Compound  Case  Theory  Remark  Reaction energy with each species adsorbed separately [eV]
reaction iPr-dad* → CH3CH(CH3)NCHCNCH(CH3)CH3* + H* on Si-terminated NiSi2(111)  iPr-dad: 1,4-diisopropyl-1,4-diazabutadiene  RPBE//rev-vdW-DF2  not checked against measurements  0.62